Q: What does r2SCAN+U+rVV10 give for BaCrSn2F8 (space group P-1) (at 300 K)?
A: The lattice thermal conductivity within one 100 nm grain (a) is 1.4 W/(m K), the lattice thermal conductivity within one 100 nm grain (b) is 1.1 W/(m K) and the lattice thermal conductivity within one 100 nm grain (c) is 1.2 W/(m K).

Q: What does r2SCAN+rVV10 give for KLaTe2 (space group R-3m, No. 166) (300 K)?
A: The lattice thermal conductivity within one 100 nm grain (a) is 2.8 W/(m K), the lattice thermal conductivity within one 100 nm grain (b) is 2.8 W/(m K) and the lattice thermal conductivity within one 100 nm grain (c) is 1.4 W/(m K).

Q: What does r2SCAN+U give for BaMnAsO6 (space group P312, No. 149) (300 K) (remark: metallic, and in good metals electrons carry most of the heat; the lattice part leaves out scattering by electrons, so may be too high)?
A: The lattice thermal conductivity within one 100 nm grain (a) is 4.1 W/(m K), the lattice thermal conductivity within one 100 nm grain (b) is 4.1 W/(m K) and the lattice thermal conductivity within one 100 nm grain (c) is 2.1 W/(m K).

Q: What does DFT (r2SCAN) give for BeP2O6 (beryllium metaphosphate) (space group P2_1/c, No. 14) (600 K)?
A: The lattice thermal conductivity within one 100 nm grain (a) is 1.8 W/(m K), the lattice thermal conductivity within one 100 nm grain (b) is 2.2 W/(m K) and the lattice thermal conductivity within one 100 nm grain (c) is 3.0 W/(m K).

Q: What does DFT (r2SCAN) give for BaAl(BO3)F2 (BABF) (space group P6_3/m, No. 176) (600 K)?
A: The lattice thermal conductivity within one 100 nm grain (a) is 1.7 W/(m K), the lattice thermal conductivity within one 100 nm grain (b) is 1.7 W/(m K) and the lattice thermal conductivity within one 100 nm grain (c) is 1.1 W/(m K).

Task: estimate the r2SCAN+U result for LaCrSeO6 (space group P-31c) (at 300 K).
Answer: lattice thermal conductivity within one 100 nm grain (a) 6.1 W/(m K), lattice thermal conductivity within one 100 nm grain (b) 6.1 W/(m K) and lattice thermal conductivity within one 100 nm grain (c) 4.0 W/(m K)

Q: What does r2SCAN+U give for La2MnO6 (space group C2/c, No. 15) (300 K)?
A: The lattice thermal conductivity within one 100 nm grain (a) is 1.8 W/(m K), the lattice thermal conductivity within one 100 nm grain (b) is 2.6 W/(m K) and the lattice thermal conductivity within one 100 nm grain (c) is 2.9 W/(m K).

Task: estimate the DFT (r2SCAN) result for Gd4Zr3O12 (space group P-1, No. 2) (300 K).
Answer: lattice thermal conductivity within one 100 nm grain (a) 2.2 W/(m K), lattice thermal conductivity within one 100 nm grain (b) 2.1 W/(m K) and lattice thermal conductivity within one 100 nm grain (c) 1.8 W/(m K)

Task: estimate the DFT (r2SCAN) result for LaCuTeS (space group P2_1/c, No. 14) (300 K).
Answer: lattice thermal conductivity within one 100 nm grain (a) 1.1 W/(m K), lattice thermal conductivity within one 100 nm grain (b) 1.6 W/(m K) and lattice thermal conductivity within one 100 nm grain (c) 1.2 W/(m K)

Task: estimate the DFT (r2SCAN) result for beta-antimony tetroxide (space group C2/c, No. 15) (600 K).
Answer: lattice thermal conductivity within one 100 nm grain (a) 3.9 W/(m K), lattice thermal conductivity within one 100 nm grain (b) 2.9 W/(m K) and lattice thermal conductivity within one 100 nm grain (c) 4.2 W/(m K)

Q: What does r2SCAN+U give for Sr2MnUO6 (space group P21/c) (at 600 K)?
A: The lattice thermal conductivity within one 100 nm grain (a) is 1.6 W/(m K), the lattice thermal conductivity within one 100 nm grain (b) is 1.5 W/(m K) and the lattice thermal conductivity within one 100 nm grain (c) is 1.6 W/(m K).

Q: What does DFT (r2SCAN) give for RbAuO2 (space group Cmcm) (at 300 K)?
A: The lattice thermal conductivity within one 100 nm grain (a) is 0.63 W/(m K), the lattice thermal conductivity within one 100 nm grain (b) is 1.2 W/(m K) and the lattice thermal conductivity within one 100 nm grain (c) is 9.7 W/(m K).

Q: What does r2SCAN+rVV10 give for Cu2Al2Te3S (space group C2, No. 5) (300 K)?
A: The lattice thermal conductivity within one 100 nm grain (a) is 3.1 W/(m K), the lattice thermal conductivity within one 100 nm grain (b) is 3.2 W/(m K) and the lattice thermal conductivity within one 100 nm grain (c) is 3.2 W/(m K).

Q: What does r2SCAN+rVV10 give for ZnSiP (space group Cm, No. 8) (600 K)?
A: The lattice thermal conductivity within one 100 nm grain (a) is 5.2 W/(m K), the lattice thermal conductivity within one 100 nm grain (b) is 6.6 W/(m K) and the lattice thermal conductivity within one 100 nm grain (c) is 1.2 W/(m K).

Task: estimate the DFT (r2SCAN) result for KPrPdO3 (space group C2/m) (at 300 K).
Answer: lattice thermal conductivity within one 100 nm grain (a) 3.4 W/(m K), lattice thermal conductivity within one 100 nm grain (b) 4.1 W/(m K) and lattice thermal conductivity within one 100 nm grain (c) 1.2 W/(m K)

Task: estimate the DFT (r2SCAN) result for SrPt(BO3)2 (space group R-3) (at 600 K).
Answer: lattice thermal conductivity within one 100 nm grain (a) 4.6 W/(m K), lattice thermal conductivity within one 100 nm grain (b) 4.6 W/(m K) and lattice thermal conductivity within one 100 nm grain (c) 1.9 W/(m K)